Relaxed structures from a DFT study of Ag on Mo's site in free-standing monolayer 2H-MoTe2

They can include metastable forms and reference structures, such as a clean host or a free molecule. Learned potentials proposed many of the starting structures, and made any amorphous part.

A slab (AgMo35Te72, charge -1, net moment 2 μB), relaxed in r2SCAN+rVV10:
108
Lattice="21.2375 0 0 -10.6187 18.3922 0 0 0 20" pbc="T T F"
Te 8.636 17.228 8.05
Te 6.986 14.231 8.123
Te 5.224 17.334 8.149
Te 10.622 2.048 8.225
Te 14.166 2.039 8.21
Te 17.746 2.044 8.226
Te 8.85 5.111 8.234
Te 12.396 5.112 8.219
Te 15.943 5.112 8.223
Te -1.749 5.169 8.206
Te 1.775 5.155 8.229
Te -3.538 8.184 8.22
Te 0.002 8.191 8.241
Te 3.539 8.181 8.225
Te 7.083 8.176 8.221
Te 10.624 8.185 8.224
Te 14.159 8.177 8.209
Te -5.302 11.236 8.228
Te -1.77 11.241 8.211
Te 1.753 11.235 8.209
Te 5.282 11.218 8.203
Te 8.845 11.252 8.211
Te 12.397 11.259 8.222
Te -7.004 14.288 8.181
Te -3.524 14.303 8.244
Te -0.012 14.297 8.212
Te 3.497 14.283 8.199
Te -5.273 17.351 8.237
Te -1.764 17.373 8.23
Te 1.745 17.363 8.202
Te 3.538 2.043 8.328
Te 7.078 2.044 8.259
Te 5.309 5.11 8.259
Te 10.631 14.371 8.275
Te 0.006 2.101 8.36
Te -8.822 17.34 8.378
Mo 6.957 18.337 9.933
Mo 10.627 0 10.016
Mo 8.866 3.067 10.03
Mo 12.402 3.065 10.009
Mo 15.938 3.058 9.999
Mo -3.522 6.149 10.019
Mo 7.089 6.148 10.029
Mo 10.629 6.137 10.014
Mo 14.167 6.14 10.01
Mo 0.002 6.158 10.047
Mo 3.533 6.171 10.042
Mo -1.778 9.217 10.019
Mo 1.777 9.216 10.022
Mo 5.308 9.197 10.014
Mo 8.846 9.21 10.009
Mo 12.405 9.207 10.01
Mo 15.924 9.187 10.012
Mo -3.522 12.248 10.02
Mo 3.517 12.248 10.001
Mo 7.034 12.246 9.996
Mo -7.059 12.28 10.021
Mo -0.007 12.258 10.013
Mo 10.616 12.261 10.004
Mo 8.654 15.228 9.954
Mo -1.748 15.327 10.024
Mo 1.748 15.322 10.002
Mo 5.281 15.295 9.972
Mo -3.514 18.373 10.044
Mo 3.507 18.372 9.997
Mo 5.336 3.081 10.067
Mo -1.795 3.215 10.057
Mo 1.83 3.24 10.111
Mo -8.67 15.209 10.063
Mo -5.292 15.308 10.05
Mo -6.913 18.362 10.108
Ag 0.493 0.294 10.265
Te 8.824 17.327 11.635
Te 10.571 14.363 11.74
Te 7.112 2.044 11.836
Te 10.643 2.046 11.812
Te 14.173 2.031 11.794
Te 17.716 1.983 11.763
Te 5.324 5.141 11.832
Te 8.864 5.12 11.814
Te 12.401 5.11 11.802
Te 15.935 5.097 11.795
Te -3.547 8.189 11.812
Te -0.002 8.218 11.817
Te 3.549 8.212 11.826
Te 7.089 8.195 11.813
Te 10.624 8.19 11.798
Te 14.157 8.174 11.81
Te -5.301 11.224 11.805
Te -1.764 11.243 11.823
Te 5.29 11.238 11.803
Te 1.764 11.253 11.814
Te 8.838 11.26 11.794
Te 12.382 11.256 11.801
Te -3.501 14.285 11.819
Te 0.01 14.297 11.814
Te 3.521 14.297 11.783
Te 7.001 14.264 11.823
Te 5.279 17.334 11.786
Te -1.734 17.365 11.826
Te 1.769 17.359 11.808
Te 3.574 2.064 11.866
Te -1.78 5.198 11.876
Te 1.789 5.233 11.903
Te -6.991 14.245 11.911
Te -8.638 17.238 11.949
Te -5.207 17.328 11.899
Te 0.006 2.299 11.95

A slab (AgMo35Te72, charge -1, net moment 4 μB), relaxed in r2SCAN+rVV10:
108
Lattice="21.2375 0 0 -10.6187 18.3922 0 0 0 20" pbc="T T F"
Te -1.764 5.177 8.137
Te 5.192 17.325 8.14
Te 3.559 2.048 8.227
Te 7.098 2.042 8.211
Te 10.625 2.049 8.202
Te 14.156 2.04 8.205
Te 5.308 5.123 8.215
Te 8.851 5.117 8.208
Te 12.395 5.114 8.211
Te 15.939 5.112 8.211
Te 1.771 5.165 8.158
Te -3.544 8.186 8.208
Te 0.003 8.187 8.22
Te 3.544 8.189 8.2
Te 7.084 8.185 8.204
Te 10.621 8.186 8.207
Te 14.157 8.182 8.202
Te -5.301 11.238 8.201
Te -1.766 11.238 8.196
Te 1.761 11.237 8.197
Te 5.296 11.233 8.199
Te 8.848 11.256 8.206
Te 12.389 11.257 8.21
Te -7.032 14.291 8.188
Te -3.515 14.291 8.21
Te -0.003 14.291 8.197
Te 3.505 14.282 8.205
Te 7.018 14.278 8.187
Te 10.62 14.352 8.226
Te -8.659 17.348 8.184
Te -5.206 17.341 8.152
Te 8.636 17.316 8.167
Te -1.741 17.361 8.195
Te 1.743 17.361 8.201
Te 17.726 2.025 8.259
Te 0.01 2.078 8.31
Mo 10.619 0.003 9.999
Mo 5.339 3.077 9.999
Mo 8.866 3.07 9.999
Mo 12.391 3.062 9.999
Mo 15.911 3.07 9.999
Mo 1.849 3.222 10.001
Mo -1.787 3.262 10
Mo -3.514 6.143 10
Mo -0.008 6.128 10
Mo 7.084 6.149 9.999
Mo 10.622 6.141 9.999
Mo 14.168 6.146 9.999
Mo 3.519 6.163 10
Mo -1.776 9.213 10
Mo 1.782 9.212 10
Mo 5.31 9.201 9.999
Mo 8.85 9.212 9.999
Mo 12.393 9.206 9.999
Mo 15.921 9.203 9.999
Mo -3.526 12.246 9.999
Mo 3.523 12.245 9.999
Mo -7.057 12.263 9.999
Mo -0.004 12.256 9.999
Mo 7.053 12.25 9.998
Mo 10.616 12.283 9.997
Mo -8.761 15.3 9.998
Mo -5.275 15.328 9.999
Mo -1.747 15.322 9.999
Mo 1.746 15.315 9.999
Mo 5.255 15.323 9.998
Mo 8.75 15.274 9.997
Ag 10.587 17.997 9.999
Mo 6.858 18.297 9.997
Mo -6.862 18.361 9.999
Mo -3.491 18.366 9.999
Mo 3.505 18.372 9.998
Te 17.725 2.023 11.738
Te 0.01 2.085 11.697
Te 3.561 2.048 11.773
Te 7.098 2.042 11.787
Te 10.625 2.049 11.796
Te 14.156 2.039 11.792
Te 5.308 5.123 11.784
Te 8.852 5.117 11.79
Te 12.395 5.114 11.787
Te 15.939 5.111 11.787
Te 1.771 5.166 11.843
Te -3.544 8.186 11.791
Te 0.003 8.188 11.78
Te 3.544 8.189 11.8
Te 7.084 8.186 11.794
Te 10.621 8.186 11.79
Te 14.156 8.182 11.797
Te -5.301 11.238 11.797
Te -1.766 11.238 11.803
Te 1.761 11.238 11.801
Te 5.296 11.233 11.798
Te 8.849 11.257 11.79
Te 12.388 11.257 11.786
Te -7.032 14.291 11.809
Te -3.515 14.291 11.788
Te -0.003 14.292 11.802
Te 3.505 14.283 11.792
Te 7.018 14.278 11.807
Te 10.619 14.352 11.768
Te -8.66 17.348 11.812
Te -5.205 17.341 11.846
Te 8.635 17.316 11.828
Te -1.741 17.362 11.802
Te 1.744 17.361 11.796
Te -1.765 5.177 11.863
Te 5.193 17.325 11.855

A slab (AgMo35Te72, charge -1, net moment 2 μB), relaxed in r2SCAN+rVV10:
108
Lattice="21.2375 0 0 -10.6187 18.3922 0 0 0 20" pbc="T T F"
Te -1.763 5.19 8.123
Te 5.186 17.318 8.135
Te 3.561 2.043 8.228
Te 7.1 2.041 8.215
Te 10.626 2.048 8.206
Te 14.158 2.036 8.21
Te 5.31 5.122 8.219
Te 8.854 5.116 8.212
Te 12.398 5.112 8.218
Te 15.942 5.11 8.215
Te 1.774 5.171 8.157
Te -3.543 8.187 8.212
Te 0.006 8.191 8.222
Te 3.548 8.192 8.202
Te 7.087 8.185 8.209
Te 10.623 8.185 8.214
Te 14.158 8.181 8.205
Te -5.298 11.236 8.206
Te -1.764 11.239 8.199
Te 1.763 11.239 8.201
Te 5.3 11.234 8.206
Te 8.851 11.257 8.215
Te 12.39 11.255 8.218
Te -7.027 14.283 8.196
Te -3.512 14.289 8.215
Te -0.002 14.291 8.201
Te 3.506 14.281 8.211
Te 7.02 14.282 8.197
Te 10.622 14.353 8.245
Te -8.647 17.334 8.185
Te -5.203 17.338 8.161
Te 8.644 17.334 8.188
Te -1.74 17.36 8.2
Te 1.743 17.36 8.209
Te 17.73 2.019 8.275
Te 0.003 2.08 8.323
Mo 10.617 0.003 10.004
Mo 5.338 3.074 10.002
Mo 8.867 3.07 10.004
Mo 12.392 3.058 10.004
Mo 15.907 3.071 10.003
Mo 1.849 3.224 9.996
Mo -1.784 3.294 9.998
Mo -3.506 6.143 10.002
Mo -0.009 6.129 10
Mo 7.087 6.148 10.003
Mo 10.623 6.139 10.004
Mo 14.172 6.147 10.004
Mo 3.52 6.165 10.002
Mo -1.774 9.215 10.003
Mo 1.786 9.213 10.002
Mo 5.313 9.201 10.004
Mo 8.852 9.211 10.005
Mo 12.396 9.204 10.005
Mo 15.921 9.201 10.004
Mo -3.523 12.245 10.004
Mo 3.524 12.244 10.004
Mo -7.053 12.256 10.006
Mo -0.003 12.256 10.004
Mo 7.055 12.252 10.006
Mo 10.619 12.279 10.008
Mo -8.746 15.297 10.011
Mo -5.271 15.322 10.006
Mo -1.746 15.321 10.004
Mo 1.746 15.312 10.004
Mo 5.252 15.324 10.007
Mo 8.745 15.278 10.011
Ag 10.612 17.879 10.022
Mo 6.831 18.28 10.007
Mo -6.865 18.357 10.004
Mo -3.489 18.368 10.004
Mo 3.509 18.368 10.004
Te 17.733 2.022 11.731
Te 0.004 2.054 11.651
Te 3.556 2.046 11.774
Te 7.098 2.043 11.792
Te 10.625 2.048 11.802
Te 14.158 2.037 11.798
Te 5.308 5.121 11.785
Te 8.853 5.116 11.795
Te 12.399 5.112 11.79
Te 15.944 5.111 11.791
Te 1.771 5.166 11.841
Te -3.542 8.185 11.793
Te 0.006 8.188 11.781
Te 3.547 8.19 11.803
Te 7.086 8.184 11.799
Te 10.623 8.184 11.796
Te 14.159 8.18 11.803
Te -5.296 11.234 11.804
Te -1.763 11.237 11.808
Te 1.762 11.237 11.806
Te 5.298 11.232 11.804
Te 8.85 11.255 11.798
Te 12.391 11.253 11.795
Te -7.023 14.279 11.819
Te -3.511 14.288 11.795
Te -0.002 14.29 11.807
Te 3.504 14.28 11.799
Te 7.016 14.278 11.819
Te 10.622 14.349 11.776
Te -8.637 17.331 11.839
Te -5.202 17.34 11.849
Te 8.631 17.326 11.839
Te -1.741 17.361 11.808
Te 1.743 17.36 11.8
Te -1.761 5.187 11.876
Te 5.184 17.319 11.877

A slab (AgMo35Te72, charge -1, net moment 2 μB), relaxed in r2SCAN+rVV10:
108
Lattice="21.2375 0 0 -10.6187 18.3922 0 0 0 20" pbc="T T F"
Te -1.766 5.19 8.125
Te 5.183 17.321 8.134
Te 3.558 2.046 8.227
Te 7.097 2.044 8.214
Te 14.155 2.039 8.208
Te 10.623 2.051 8.204
Te 5.307 5.124 8.218
Te 8.851 5.119 8.21
Te 12.396 5.115 8.216
Te 15.939 5.113 8.214
Te 1.77 5.171 8.158
Te -3.546 8.188 8.211
Te 0.003 8.192 8.221
Te 3.545 8.193 8.201
Te 7.085 8.188 8.208
Te 10.62 8.188 8.212
Te 14.155 8.183 8.204
Te -5.301 11.238 8.205
Te -1.767 11.241 8.198
Te 1.759 11.24 8.2
Te 5.297 11.236 8.204
Te 8.849 11.26 8.213
Te 12.387 11.258 8.216
Te -7.031 14.286 8.194
Te -3.516 14.291 8.214
Te -0.005 14.293 8.199
Te 3.503 14.283 8.209
Te 7.017 14.283 8.195
Te 10.618 14.357 8.243
Te -8.647 17.338 8.182
Te -5.205 17.34 8.16
Te 8.635 17.333 8.182
Te -1.744 17.363 8.198
Te 1.74 17.362 8.207
Te 17.728 2.022 8.274
Te 0.002 2.07 8.331
Mo 10.613 0.006 10.002
Mo 5.336 3.077 10.001
Mo 8.865 3.073 10.002
Mo 12.389 3.06 10.002
Mo 15.904 3.074 10.002
Mo 1.846 3.224 9.999
Mo -1.785 3.292 9.999
Mo -3.51 6.144 10.001
Mo -0.011 6.131 10
Mo 10.62 6.142 10.002
Mo 14.169 6.149 10.002
Mo 3.518 6.167 10.001
Mo 7.084 6.151 10.002
Mo -1.777 9.217 10.002
Mo 1.783 9.215 10.002
Mo 5.31 9.203 10.002
Mo 8.849 9.214 10.003
Mo 12.393 9.207 10.004
Mo 15.918 9.204 10.003
Mo -3.526 12.247 10.003
Mo 3.521 12.246 10.003
Mo -7.056 12.259 10.005
Mo -0.006 12.258 10.002
Mo 7.053 12.254 10.004
Mo 10.616 12.282 10.006
Mo -8.748 15.301 10.009
Mo -5.275 15.325 10.005
Mo -1.749 15.323 10.003
Mo 1.743 15.314 10.002
Mo 5.249 15.326 10.004
Mo 8.741 15.282 10.008
Ag 10.605 17.871 10.016
Mo 6.828 18.283 10.005
Mo -6.866 18.361 10.004
Mo -3.492 18.37 10.003
Mo 3.505 18.371 10.002
Te 17.73 2.024 11.73
Te 0.003 2.059 11.658
Te 3.556 2.049 11.775
Te 7.096 2.045 11.79
Te 14.155 2.04 11.796
Te 10.623 2.051 11.8
Te 5.306 5.124 11.785
Te 8.851 5.119 11.794
Te 12.396 5.115 11.788
Te 15.94 5.113 11.79
Te 1.769 5.168 11.841
Te -3.545 8.187 11.792
Te 0.003 8.19 11.781
Te 3.544 8.192 11.802
Te 7.084 8.186 11.797
Te 10.62 8.186 11.794
Te 14.156 8.182 11.802
Te -5.299 11.237 11.803
Te -1.766 11.239 11.807
Te 1.759 11.239 11.804
Te 5.295 11.235 11.802
Te 8.847 11.258 11.796
Te 12.388 11.256 11.794
Te -7.027 14.283 11.818
Te -3.514 14.291 11.793
Te -0.005 14.292 11.806
Te 3.501 14.283 11.797
Te 7.013 14.28 11.816
Te 10.618 14.354 11.773
Te -8.64 17.336 11.837
Te -5.204 17.342 11.848
Te 8.626 17.328 11.838
Te -1.743 17.363 11.807
Te 1.739 17.362 11.798
Te -1.764 5.188 11.875
Te 5.18 17.321 11.874

A slab (AgMo35Te72, charge -1, net moment 6 μB), relaxed in r2SCAN+rVV10:
108
Lattice="21.2375 0 0 -10.6187 18.3922 0 0 0 20" pbc="T T F"
Te -1.769 5.209 8.149
Te 1.774 5.209 8.15
Te -5.221 17.322 8.15
Te 5.225 17.322 8.149
Te 7.078 2.036 8.209
Te 10.621 2.046 8.202
Te 14.164 2.036 8.209
Te 0.002 2.206 8.217
Te 5.304 5.11 8.209
Te 8.848 5.107 8.212
Te 12.395 5.107 8.212
Te 15.938 5.11 8.209
Te -3.542 8.194 8.204
Te 0.002 8.214 8.209
Te 3.547 8.194 8.204
Te 7.084 8.174 8.202
Te 10.621 8.179 8.211
Te 14.158 8.174 8.202
Te -5.293 11.227 8.204
Te -1.76 11.245 8.195
Te 1.765 11.245 8.195
Te 5.298 11.227 8.204
Te 8.847 11.247 8.21
Te 12.396 11.247 8.21
Te -6.992 14.255 8.15
Te -3.504 14.286 8.21
Te 0.002 14.296 8.195
Te 3.509 14.286 8.21
Te 6.996 14.255 8.15
Te -8.708 17.291 8.221
Te 8.713 17.291 8.221
Te -1.749 17.365 8.204
Te 1.754 17.365 8.204
Te 3.505 2.023 8.262
Te 17.737 2.023 8.262
Te 10.621 14.347 8.262
Ag 0.003 0.01 10.001
Mo 10.621 0.006 10
Mo 5.323 3.072 10
Mo 8.853 3.056 10
Mo 12.389 3.056 10
Mo 15.919 3.072 10
Mo -1.776 3.276 10
Mo 1.781 3.275 10
Mo 7.075 6.137 10
Mo 10.621 6.131 10
Mo 14.167 6.137 10
Mo -3.527 6.16 10
Mo 0.002 6.174 10
Mo 3.531 6.16 10
Mo -1.774 9.221 10
Mo 1.778 9.221 10
Mo 5.317 9.194 10
Mo 8.843 9.199 10
Mo 12.399 9.199 10
Mo 15.925 9.194 10
Mo -3.519 12.244 10
Mo 3.524 12.244 10
Mo 10.621 12.249 10
Mo -7.047 12.257 10
Mo 0.003 12.262 10
Mo 7.051 12.257 10
Mo -8.67 15.215 10
Mo 8.675 15.214 10
Mo -5.27 15.306 10
Mo -1.743 15.319 10
Mo 1.748 15.32 10
Mo 5.275 15.306 10
Mo -6.891 18.296 10
Mo 6.895 18.296 10
Mo -3.518 18.369 10
Mo 3.523 18.369 10
Te 3.505 2.023 11.738
Te 17.737 2.023 11.738
Te 10.621 14.347 11.739
Te 7.078 2.036 11.79
Te 10.621 2.046 11.798
Te 14.164 2.036 11.79
Te 0.002 2.206 11.782
Te 5.304 5.11 11.79
Te 8.848 5.107 11.788
Te 12.395 5.107 11.788
Te 15.938 5.11 11.79
Te -1.769 5.209 11.85
Te 1.774 5.209 11.85
Te -3.542 8.193 11.796
Te 0.002 8.214 11.79
Te 3.547 8.193 11.796
Te 7.084 8.173 11.798
Te 10.621 8.179 11.789
Te 14.158 8.173 11.798
Te -5.293 11.227 11.796
Te -1.76 11.244 11.804
Te 1.764 11.244 11.804
Te 5.298 11.227 11.796
Te 8.847 11.247 11.79
Te 12.396 11.247 11.791
Te -3.504 14.286 11.791
Te 0.002 14.296 11.804
Te 3.508 14.286 11.79
Te -8.708 17.291 11.78
Te 8.713 17.291 11.78
Te -1.749 17.365 11.796
Te 1.754 17.365 11.796
Te -6.991 14.255 11.85
Te 6.996 14.255 11.85
Te -5.22 17.322 11.851
Te 5.225 17.322 11.851

A slab (AgMo35Te72, charge -1), relaxed in r2SCAN+rVV10:
108
Lattice="21.2375 0 0 -10.6187 18.3922 0 0 0 20" pbc="T T F"
Te 8.738 17.306 7.999
Te 17.696 2.084 8.147
Te 7.075 14.281 8.115
Te 10.654 14.282 8.147
Te 5.286 17.378 8.115
Te 7.045 2.037 8.235
Te 10.603 2.044 8.184
Te 14.145 2.04 8.168
Te 1.759 5.112 8.221
Te 5.287 5.082 8.235
Te 8.832 5.099 8.2
Te 12.384 5.111 8.175
Te 15.935 5.124 8.188
Te -1.756 5.159 8.187
Te -3.536 8.187 8.178
Te 0.004 8.179 8.211
Te 3.538 8.169 8.198
Te 7.072 8.159 8.183
Te 10.618 8.169 8.175
Te 14.16 8.175 8.173
Te -5.297 11.235 8.178
Te -1.764 11.243 8.175
Te 1.767 11.24 8.171
Te 5.299 11.23 8.155
Te 8.84 11.229 8.168
Te 12.406 11.238 8.188
Te -7.028 14.291 8.187
Te -3.534 14.306 8.211
Te -0.001 14.302 8.171
Te 3.538 14.303 8.159
Te -5.312 17.358 8.221
Te -1.775 17.371 8.198
Te 1.756 17.365 8.155
Te -0.057 2.022 8.414
Te 3.479 2.008 8.369
Te -8.896 17.331 8.414
Mo 17.642 0.037 9.892
Mo 7.052 12.251 9.95
Mo 5.329 15.338 9.919
Mo 8.854 15.259 9.893
Mo 3.518 18.373 9.95
Mo 8.846 3.055 9.996
Mo 12.38 3.068 9.965
Mo 15.92 3.059 9.955
Mo 19.334 3.191 10.022
Mo 0.009 6.148 10.025
Mo 7.069 6.133 9.996
Mo 10.618 6.13 9.973
Mo 14.153 6.137 9.969
Mo -3.525 6.161 9.981
Mo 3.524 6.152 10.017
Mo -5.309 9.196 9.972
Mo -1.777 9.216 9.981
Mo 1.777 9.219 9.985
Mo 5.312 9.207 9.973
Mo 8.847 9.187 9.965
Mo 12.392 9.187 9.969
Mo -3.526 12.245 9.981
Mo -7.046 12.259 9.982
Mo 0.005 12.264 9.97
Mo 3.541 12.257 9.956
Mo 10.61 12.256 9.955
Mo 12.43 15.147 10.022
Mo -5.29 15.326 10.026
Mo -1.746 15.321 9.985
Mo 1.767 15.329 9.956
Mo -3.529 18.368 10.017
Mo 0.011 18.388 9.974
Mo 5.311 3.066 10.063
Mo 1.754 3.224 10.138
Mo -6.948 18.299 10.138
Ag 0.605 0.349 10.375
Te 8.981 17.446 11.535
Te 14.151 2.031 11.745
Te 8.835 11.239 11.745
Te 3.566 14.32 11.727
Te 7.092 14.321 11.722
Te 5.33 17.373 11.722
Te 7.104 2.032 11.813
Te 10.633 2.038 11.772
Te 17.656 2.013 11.763
Te 5.312 5.135 11.813
Te 8.854 5.112 11.776
Te 12.39 5.106 11.763
Te 15.923 5.104 11.752
Te -1.792 5.184 11.841
Te -3.547 8.194 11.775
Te -0.003 8.222 11.782
Te 3.551 8.218 11.784
Te 7.082 8.189 11.772
Te 10.617 8.176 11.762
Te 14.155 8.172 11.766
Te -5.296 11.223 11.775
Te -1.755 11.248 11.778
Te 12.382 11.237 11.753
Te 1.782 11.265 11.769
Te 5.308 11.257 11.763
Te -7.025 14.248 11.841
Te -3.499 14.278 11.782
Te 0.028 14.302 11.769
Te 10.571 14.283 11.764
Te -1.726 17.358 11.784
Te 1.784 17.36 11.763
Te 3.542 2.044 11.864
Te 1.784 5.248 11.893
Te -5.182 17.312 11.893
Te -0.056 2.366 12.001
Te -8.598 17.16 12.001

A slab (AgMo35Te72, charge -1, net moment 4 μB), relaxed in HSE06:
108
Lattice="21.0747 0 0 -10.5374 18.2512 0 0 0 20" pbc="T T F"
Te -1.752 5.148 8.134
Te -5.146 17.197 8.148
Te 5.138 17.185 8.137
Te 3.528 2.027 8.248
Te 7.044 2.024 8.218
Te 10.542 2.033 8.208
Te 14.043 2.022 8.213
Te 1.753 5.134 8.159
Te 5.265 5.083 8.221
Te 8.782 5.077 8.218
Te 12.299 5.075 8.221
Te 15.815 5.075 8.218
Te -3.518 8.124 8.217
Te 0.001 8.128 8.225
Te 3.517 8.125 8.209
Te 7.03 8.122 8.211
Te 10.538 8.123 8.215
Te 14.046 8.12 8.208
Te -5.257 11.147 8.208
Te 1.746 11.15 8.205
Te 5.253 11.144 8.207
Te -1.751 11.15 8.202
Te 8.779 11.172 8.216
Te 12.294 11.17 8.219
Te -6.965 14.172 8.196
Te -3.481 14.174 8.217
Te -0.003 14.178 8.203
Te 3.473 14.169 8.212
Te 6.954 14.166 8.194
Te 10.54 14.246 8.244
Te -8.564 17.198 8.182
Te -1.724 17.226 8.205
Te 1.726 17.226 8.211
Te 8.553 17.185 8.181
Te 17.584 2.008 8.281
Te -0.002 2.053 8.324
Mo 10.537 0.005 10
Mo 8.798 3.043 10
Mo 12.291 3.036 10
Mo 5.306 3.057 10
Mo 15.775 3.054 10
Mo 1.813 3.217 10
Mo -1.773 3.264 10
Mo -3.486 6.098 10
Mo -0.011 6.089 10
Mo 3.491 6.113 10
Mo 7.026 6.103 10
Mo 10.538 6.095 10
Mo 14.059 6.102 10
Mo -1.763 9.144 10
Mo 1.767 9.141 10
Mo 5.271 9.129 10
Mo 8.782 9.141 10
Mo 12.297 9.135 10
Mo 15.795 9.131 10
Mo -3.496 12.148 10
Mo 3.494 12.148 10
Mo -6.997 12.164 10
Mo -0.004 12.161 10
Mo 6.994 12.155 9.999
Mo 10.535 12.188 9.999
Mo -8.673 15.184 9.999
Mo -5.221 15.204 10
Mo -1.73 15.2 10
Mo 1.729 15.193 10
Mo 5.203 15.204 10
Mo 8.665 15.157 9.999
Ag 10.527 17.805 9.998
Mo 6.773 18.139 9.999
Mo -6.781 18.189 9.999
Mo -3.463 18.224 10
Mo 3.476 18.227 10
Te 17.584 2.008 11.718
Te -0.002 2.055 11.678
Te 3.528 2.026 11.751
Te 7.044 2.024 11.781
Te 10.542 2.033 11.792
Te 14.043 2.022 11.786
Te 1.753 5.134 11.842
Te 5.265 5.083 11.779
Te 8.782 5.077 11.782
Te 12.299 5.075 11.778
Te 15.815 5.075 11.782
Te -3.519 8.124 11.783
Te 0.001 8.128 11.775
Te 3.517 8.125 11.791
Te 7.03 8.123 11.788
Te 10.538 8.124 11.784
Te 14.046 8.12 11.792
Te -5.257 11.148 11.792
Te 1.746 11.15 11.795
Te 5.254 11.144 11.792
Te -1.751 11.15 11.798
Te 8.779 11.172 11.783
Te 12.294 11.171 11.78
Te -6.965 14.172 11.803
Te -3.481 14.175 11.783
Te -0.003 14.179 11.797
Te 3.473 14.169 11.787
Te 6.955 14.166 11.804
Te 10.541 14.246 11.754
Te -8.566 17.199 11.815
Te -1.724 17.226 11.795
Te 1.727 17.226 11.789
Te 8.554 17.186 11.817
Te -1.752 5.148 11.866
Te -5.147 17.197 11.851
Te 5.138 17.184 11.863

A slab (AgMo35Te72, charge -1, net moment 2 μB), relaxed in HSE06:
108
Lattice="21.0747 0 0 -10.5374 18.2512 0 0 0 20" pbc="T T F"
Te -1.753 5.162 8.124
Te 5.135 17.182 8.134
Te 7.042 2.023 8.218
Te 10.54 2.033 8.209
Te 14.043 2.022 8.215
Te 1.751 5.141 8.154
Te 5.262 5.08 8.225
Te 8.781 5.075 8.218
Te 12.299 5.074 8.223
Te 15.817 5.079 8.22
Te -3.519 8.128 8.216
Te 0.002 8.132 8.227
Te 3.517 8.127 8.208
Te 7.03 8.119 8.211
Te 10.538 8.121 8.218
Te 14.046 8.119 8.208
Te -5.255 11.147 8.209
Te 5.254 11.141 8.21
Te -1.749 11.152 8.202
Te 1.747 11.151 8.204
Te 8.78 11.168 8.217
Te 12.295 11.167 8.219
Te -6.958 14.163 8.194
Te -3.478 14.174 8.217
Te -0.002 14.179 8.204
Te 3.474 14.169 8.215
Te 6.951 14.158 8.189
Te -8.558 17.185 8.176
Te -5.148 17.194 8.153
Te -1.725 17.226 8.206
Te 1.725 17.227 8.211
Te 8.551 17.183 8.188
Te 3.523 2.022 8.25
Te 17.586 2.009 8.285
Te 10.543 14.244 8.254
Te -0.011 2.054 8.357
Mo 10.536 0.005 10.001
Mo 8.795 3.042 10.001
Mo 12.29 3.034 10.001
Mo 5.303 3.052 10.001
Mo 15.773 3.057 10
Mo 1.816 3.232 10
Mo -1.784 3.297 9.999
Mo -3.483 6.104 10
Mo -0.012 6.091 10
Mo 3.486 6.116 10
Mo 7.026 6.102 10.001
Mo 10.538 6.092 10.001
Mo 14.06 6.103 10.001
Mo -1.764 9.148 10.001
Mo 1.77 9.145 10.001
Mo 5.272 9.125 10.001
Mo 8.779 9.138 10.001
Mo 12.299 9.134 10.001
Mo 15.795 9.131 10.001
Mo -3.493 12.148 10.001
Mo 3.493 12.147 10.001
Mo -6.996 12.16 10.001
Mo -0.002 12.161 10.001
Mo 6.996 12.155 10.001
Mo 10.536 12.179 10.001
Mo -8.654 15.178 10.002
Mo -5.22 15.197 10.001
Mo -1.73 15.199 10.001
Mo 1.729 15.195 10.001
Mo 5.209 15.2 10.001
Mo 8.648 15.15 10.002
Ag 10.548 17.719 10.005
Mo 6.764 18.137 10.001
Mo -6.785 18.184 10.002
Mo -3.463 18.225 10.001
Mo 3.476 18.225 10.001
Te -0.011 2.046 11.636
Te 17.586 2.01 11.715
Te 10.543 14.243 11.75
Te 3.522 2.023 11.751
Te 7.042 2.024 11.784
Te 10.54 2.033 11.793
Te 14.043 2.022 11.787
Te 1.751 5.14 11.846
Te 5.262 5.081 11.777
Te 8.781 5.075 11.783
Te 12.299 5.074 11.779
Te 15.817 5.078 11.781
Te -3.519 8.128 11.785
Te 0.002 8.132 11.773
Te 3.517 8.126 11.793
Te 7.03 8.119 11.791
Te 10.538 8.121 11.784
Te 14.046 8.119 11.794
Te -5.255 11.146 11.793
Te 5.254 11.141 11.792
Te -1.749 11.152 11.799
Te 1.747 11.151 11.797
Te 8.779 11.168 11.785
Te 12.295 11.167 11.783
Te -6.958 14.162 11.809
Te -3.478 14.173 11.785
Te -0.002 14.179 11.798
Te 3.474 14.169 11.787
Te 6.95 14.157 11.814
Te -8.554 17.183 11.831
Te -1.725 17.226 11.795
Te 1.726 17.227 11.79
Te 8.548 17.182 11.816
Te -1.752 5.161 11.876
Te -5.147 17.194 11.85
Te 5.135 17.182 11.868
